First-principles data

We ran MACE-MPA-0 (machine-learned potential) on Sr₄CrFeO₆ (C2/m) (remark: not the ground state; doubtful: the cell and its end members may not have kept one structure) and found that its ΔH_mix relative to Sr₂FeO₃ (Immm) and Sr₂CrO₃ (Immm) is -5.180 meV/atom.